Calculated properties

We ran ωB97M-V/SMD//B3LYP-D4 on Al-P bond breaking by HF(aq) in AlP modeled as an Al(OH)2(H2O)-PH2 cluster (3 additional explicit water molecules, 1 M etchant, pathway in which the metal first binds the incoming group) (remark: this method missed its lab check; the metal has fewer neighbors than in many solids, so may react far more easily than its film; the metal may hold too few waters; ωB97M-V's barriers on metals are below measured ones) and found that its Gibbs energy barrier at 25 °C (largest rise from the reactants or any minimum reached first) is 45.7 kJ/mol and its log10 of the Eyring rate per bond in s⁻¹ (25 °C, 1 mol/L of etchant) is 4.8.
When the etch step (*Si)2SiI2 + HI(g) → (*Si)SiI3 + *SiH (HI breaking the Si-Si back bond; once the site has reacted with 1 HI) on Si(100)-(2×1):H with one H per dimer atom (1.18 nm² surface cell) is calculated with r2SCAN+rVV10, the length of the new Si-I bond in the product is 2.48 Å and the length of the new Si-H bond in the product is 1.49 Å.
When BeTe (F-43m) (in tension along [110], other stresses relaxed) is calculated with r2SCAN, the true tensile stress (at 1% tensile strain) is 1.04 GPa, the true tensile stress (at 2.5% tensile strain) is 2.48 GPa, the true tensile stress (at 5% tensile strain) is 4.59 GPa, the true tensile stress (at 7.5% tensile strain) is 6.38 GPa, the true tensile stress (at 10% tensile strain) is 7.87 GPa and the true tensile stress (at 12.5% tensile strain) is 9.09 GPa.
We ran optB88-vdW//rev-vdW-DF2 on Mo(C6H6)2* → Mo(C6H6)* + C6H6* on silicon-terminated tetragonal MoSi2(112) with 4.8 preadsorbed H/nm² (surface cell area 1.65 nm²) (remark: the same calculation in rev-vdW-DF2 missed its lab check on clean surfaces' barriers; the path may rise further; only an estimate, as no saddle converged) and found that its activation barrier from the adsorbed reactant is 1.94 eV and its energy of the transition state relative to the gas-phase reactant is 0.69 eV.
When C on Ga's site with added H near the interface of Al2O3 on GaN(0001) (1.3 Å into the GaN from interface 1, the Ga face, (0001), of GaN against Al2O3) is calculated with r2SCAN (remark: one site in one model; the passivant doesn't stay bonded at the defect; its depth differs with its charge; not checked against measurements), the binding energy (positive if bound) relative to a free H atom (Fermi level at the VBM of GaN) is 4.30 eV and the binding energy (positive if bound) relative to a free H atom (Fermi level at mid-gap of GaN) is 3.12 eV.
We ran HSE06 on r2SCAN geometries on an O atom (bonded to 2 In and 2 Zn; 3.81 Å from the defect) at interstitial H (charge +1; as a hydroxyl; nearest metals Zn at 2.4 Å, In at 2.5 Å, In at 2.6 Å, In at 2.7 Å and Zn at 2.8 Å) in non-crystalline In-Zn oxide of metal composition In:Zn = 2:1 (remark: such values missed their lab check; a learned potential made the glass) and found that its quadrupole coupling C_Q of ¹⁷O is 2.60 MHz.
We ran PBEsol on HSE06 geometries on the Ga_Si-F_C associate in 4H-silicon carbide (4H polytype, charge +1, spin 1/2, on the hexagonal site of Si and the quasi-cubic site of C, about C1 symmetry, nucleus: Si with 4 C at 1.84 to 1.90 Å, 3.14 Å from the atom with the most spin) (remark: this charge is never the stable one; the isotropic part lacks core polarization) and found that its isotropic ²⁹Si hyperfine coupling a is -82.7 MHz and its axial ²⁹Si hyperfine coupling b (A∥ = a + 2b) is -1.17 MHz.
When a Ga atom (bonded to 4 O; to 5 O without the defect; 2.46 Å from the defect) at an O vacancy holding one H (charge +1; as H on metal; the missing O was bonded to 1 In and 2 Ga; nearest metals Ga at 1.9 Å, Ga at 2.5 Å, In at 2.6 Å, In at 2.9 Å and Ga at 3.6 Å) in non-crystalline In-Ga oxide of metal composition In:Ga = 2:1 is calculated with HSE06 on r2SCAN geometries (remark: such values missed their lab check; a learned potential made the glass), the quadrupole coupling C_Q of ⁷¹Ga is 14.1 MHz.